Calculated properties

A calcium atom occupying a silicon lattice site (CaSi) in 4H-carborundum [P6₃mc] (4H polytype, charge 0, spin 1, on the quasi-cubic site of Si, about Cs symmetry, nucleus: C with 3 Si at 1.84 to 1.86 Å and 1 Ca at 2.24 Å, with the most spin, mean of 2 alike) was studied in r2SCAN on HSE06 geometries, where its spin-up minus spin-down electron count in the atom's Voronoi cell equals 0.576 electrons.
Within DFT-HSE06, the complex formed by substitutional selenium and hydrogen in an interstitial position (Se_Si–Hᵢ) in diamond cubic elemental silicon (charge 0, spin 1/2, about C3v symmetry, nucleus: Si with 4 Si at 2.35 to 2.36 Å, 3.76 Å from the atom with the most spin, mean of 6 alike) (remark: the cell is far too small for this state) is found to have a spin-up minus spin-down electron count in the atom's Voronoi cell of 0.014 electrons, an atomic s spin population ρs (PAW sphere) of 0.002 electrons, a l = 1 component of the spin population in the atom's PAW sphere of 0.002 electrons and a d contribution to the site's PAW-sphere spin magnetisation of 0.001 electrons.